## Sc4HfTiIn6 [I4/mmm]
r²SCAN results
ΔEf: -0.46 eV atom⁻¹